According to r²SCAN, antiperovskite Sc3InN (space group Pm-3m) (-1.2% uniaxial strain along [110]) (remark: without LO-TO splitting) has a top zone-centre optical mode of 489 cm^-1.
According to LDA+U, Heusler YCu2In (remark: without LO-TO splitting) has a top zone-centre optical mode of 198 cm^-1.
According to PBEsol, Cs2KIrO6 (space group Fm-3m, No. 225) (remark: without LO-TO splitting) has a top zone-centre optical mode of 777 cm^-1.
According to PBEsol, Pd3Al (space group Pm-3m, No. 221) (constrained to the Pd3In lattice) (remark: without LO-TO splitting) has a top zone-centre optical mode of 187 cm^-1.